Simulation summary

[HSE03] hexagonal Mg₃PtRu₂Sn₃ [No. 189] (remark: doubtful): D(E) averaged from about 0.2 eV below to about 0.2 eV above EF = 0.421 states/eV per atom
[mBEEF] rhombohedral InSc₂Se [No. 166], (11-20) facet, 7.3 Å thick layer: D(E) averaged from about 0.2 eV below to about 0.2 eV above EF = 0.827 states/eV per atom
[DFT (PBEsol)] GeIn₂La₃, (10-10) slab, about 9 Å thick, orientation given in the ordered crystal's axes, with gallium in place of the outermost indium: D(E) averaged from about 0.2 eV below to about 0.2 eV above EF = 0.740 states/eV per atom
[MS-B86bl] tetragonal Nb₃Pd₂ [No. 139]: D(E) averaged from about 0.2 eV below to about 0.2 eV above EF = 0.773 states/eV per atom
[HISS] orthorhombic MoNbW₂ [No. 71], (010) facet, 6.7 Å thick layer: D(E) averaged from about 0.2 eV below to about 0.2 eV above EF = 0.741 states/eV per atom
[r2SCAN meta-GGA] TiAgAl2 [P4mm], (110) surface, 10.5 Å film: D(E) averaged from about 0.2 eV below to about 0.2 eV above EF = 0.565 states/eV per atom
[DFT-LDA] MgAu2Ga [P63/mmc], (10-10) surface, 3.8 Å film (remark: doubtful): D(E) averaged from about 0.2 eV below to about 0.2 eV above EF = 0.330 states/eV per atom
[HSE06 hybrid DFT] tetragonal CuGe₂PtSr [No. 119], (100) facet, 6.4 Å thick layer (remark: doubtful): D(E) averaged from about 0.2 eV below to about 0.2 eV above EF = 0.404 states/eV per atom
[r2SCAN+D3(BJ)] SrZnIn2Sn [I4mm]: D(E) averaged from about 0.2 eV below to about 0.2 eV above EF = 0.221 states/eV per atom
[HSE06 hybrid DFT] B₂V, (10-11) slab, slab thickness of about 8 Å: D(E) averaged from about 0.2 eV below to about 0.2 eV above EF = 0.176 states/eV per atom
[HISS] tetragonal Cu₅Sc₄Zr [No. 123]: D(E) averaged from about 0.2 eV below to about 0.2 eV above EF = 0.591 states/eV per atom
[DFT (PBEsol)] La2NiAgZn [P21/m], (001) surface, 13.8 Å film: D(E) averaged from about 0.2 eV below to about 0.2 eV above EF = 0.806 states/eV per atom